At the r2SCAN level, the Cu-In-Sn compound Cu<sub>3</sub>In<sub>5</sub>Sn (No. 156) shows a shear modulus of 32 GPa and an E of 83 GPa.
At the r²SCAN+rVV10 level, the Pt-Ag-Cd compound Pt<sub>2</sub>AgCd (No. 166) shows a shear modulus of 53 GPa and an E of 144 GPa.
According to r2SCAN, calcium zirconium oxide (CaZrO<sub>3</sub>) (No. 161) has a shear modulus of 78 GPa and an E of 200 GPa. Experiment gives CaZrO3 (Pnma) a Young's modulus of 180 GPa (ceramic).
At the r²SCAN+U+rVV10 level, TiGe6NbMoF24 (P-1) shows a shear modulus of 10 GPa and an E of 25 GPa.
At the r2SCAN level, cobalt nickel antimonide (CoNi<sub>3</sub>Sb<sub>4</sub>) (No. 51) shows a shear modulus of 62 GPa and an E of 158 GPa.
At the r2SCAN level, CsSc26C20 (Fm-3m) shows a shear modulus of 56 GPa and an E of 145 GPa.
According to r2SCAN, K<sub>3</sub>Ca<sub>12</sub>Bi<sub>4</sub>Se<sub>3</sub>Br<sub>9</sub> (No. 223) has a shear modulus of 20 GPa and an E of 49 GPa.
According to r2SCAN, lithium strontium lead oxide (Li<sub>6</sub>SrPb<sub>2</sub>O<sub>6</sub>) (No. 148) has a shear modulus of 40 GPa and an E of 100 GPa.
According to r²SCAN+rVV10, CuMg<sub>8</sub>Hg<sub>2</sub>MoTe<sub>12</sub> (No. 1) has a shear modulus of 12 GPa and an E of 33 GPa.
According to r²SCAN+rVV10, barium zirconium titanium oxide (Ba<sub>4</sub>Zr<sub>3</sub>TiO<sub>12</sub>) (No. 229) has a shear modulus of 103 GPa and an E of 256 GPa.
According to r2SCAN, RbK3Cu12Se8 (P-3m1) has a shear modulus of 11 GPa and an E of 29 GPa.
At the r2SCAN level, strontium lutetium copper sulfide (SrLuCuS<sub>3</sub>) (No. 63) shows a shear modulus of 25 GPa and an E of 65 GPa.
At the r2SCAN level, strontium magnesium telluride (SrMgTe<sub>2</sub>) (No. 166) shows a shear modulus of 23 GPa and an E of 58 GPa.
According to r2SCAN, Ti4V2Au5C5 (P63/mmc) has a shear modulus of 77 GPa and an E of 205 GPa.
At the r2SCAN level, calcium samarium hafnium nitride (CaSmHf<sub>3</sub>N<sub>5</sub>) (No. 160) shows a shear modulus of 153 GPa and an E of 368 GPa.
According to r2SCAN, the Y-Co-Ni compound Y<sub>2</sub>Co<sub>3</sub>Ni (No. 166) has a shear modulus of 46 GPa and an E of 121 GPa.